When an O vacancy near the interface of orthorhombic HfO2(100) on amorphous SiO2 (1.8 Å into the orthorhombic HfO2 from interface 2, at a site bonded to 3 Hf) is calculated with hybrid DFT (HSE06) (remark: one site in one model; a metastable level; not converged with the cell's size; this method missed its lab check), the trap level E_t(0/-1) referenced to E_V of orthorhombic HfO₂ is 5.20 eV, the trap depth ε(0/-1) below the o-HfO₂ CBM is 0.83 eV, the (0/-1) charge transition level above the VBM of amorphous SiO₂ is 5.62 eV, the depth of the (0/-1) defect level below the conduction band edge of amorphous SiO₂ is 1.85 eV, the trap level E_t(-1/-2) referenced to E_V of orthorhombic HfO₂ is 5.05 eV and the trap depth ε(-1/-2) below the o-HfO₂ CBM is 0.98 eV. We ran HISS on V_O near the orthorhombic HfO₂(100)/amorphous Al₂O₃ interface (distance from interface 2 into o-HfO₂: 0.1 Å, site bonded to 1 aluminum and 2 hafnium atoms) (remark: one site in one model; includes a wider rearrangement of the stack; the same calculation in HSE06 missed its lab check) and found that its trap level E_t(0/-2) referenced to E_V of orthorhombic HfO₂ is 6.20 eV.